First-principles data

Crystal; Symmetry; Functional; Result
Ca1 Ga1 Mg1 Pt1; C2/m; r²SCAN; "unscreened free-carrier plasma energy ħω_p 4.44 eV; smallest principal Drude plasma energy ħω_p 3.34 eV; lowest plasmon frequency 12.06 eV; −ε_1/ε_2 at 633 nm 0.63; solar absorptance α_s (opaque) 35 %; luminous transmittance of a 10 nm thick film 34 %"
C3 Hf2 Zr1; Pnma; r²SCAN; "unscreened free-carrier plasma energy ħω_p 3.43 eV; lowest plasmon frequency 16.27 eV; solar absorptance α_s (opaque) 52 %; luminous transmittance of a 10 nm thick film 33 %; spectral extent of optical hyperbolicity 0.00 eV; ⟨ε_2^inter⟩ (800–2500 nm) 24"
Y3Mg3IrPt2; P-62m; r²SCAN; "unscreened free-carrier plasma energy ħω_p 3.11 eV; smallest principal Drude plasma energy ħω_p 2.52 eV; lowest plasmon frequency 11.75 eV; −ε_1/ε_2 at 633 nm 0.44; solar absorptance α_s (opaque) 40 %; luminous transmittance of a 10 nm thick film 32 %"
Hf1 Nb1 O1 Zr2; P4/mmm; r²SCAN; "unscreened free-carrier plasma energy ħω_p 4.62 eV; smallest principal Drude plasma energy ħω_p 4.55 eV; lowest plasmon frequency 9.48 eV; −ε_1/ε_2 at 633 nm 0.20; solar absorptance α_s (opaque) 38 %; luminous transmittance of a 10 nm thick film 22 %"
Ba2 Bi1 Pd2; C2/c; r²SCAN+rVV10; "unscreened free-carrier plasma energy ħω_p 2.05 eV; smallest principal Drude plasma energy ħω_p 1.33 eV; lowest plasmon frequency 9.40 eV; solar absorptance α_s (opaque) 55 %; luminous transmittance of a 10 nm thick film 37 %; spectral extent of optical hyperbolicity 0.00 eV"
Nb4 Ta3 W1; P4/mmm; r²SCAN; "unscreened free-carrier plasma energy ħω_p 8.17 eV; lowest plasmon frequency 11.63 eV; −ε_1/ε_2 at 633 nm 0.03; solar absorptance α_s (opaque) 32 %; luminous transmittance of a 10 nm thick film 25 %; spectral extent of optical hyperbolicity 0.00 eV"
Nb13 Ti3; Amm2; r²SCAN; "unscreened free-carrier plasma energy ħω_p 5.98 eV; smallest principal Drude plasma energy ħω_p 5.88 eV; lowest plasmon frequency 10.37 eV; −ε_1/ε_2 at 633 nm 0.29; solar absorptance α_s (opaque) 31 %; luminous transmittance of a 10 nm thick film 25 %"
Ag1 Cu5 Zn2; Amm2; r²SCAN; "unscreened free-carrier plasma energy ħω_p 8.26 eV; smallest principal Drude plasma energy ħω_p 7.64 eV; lowest plasmon frequency 11.12 eV; −ε_1/ε_2 at 633 nm 2.6; solar absorptance α_s (opaque) 18 %; luminous transmittance of a 10 nm thick film 39 %"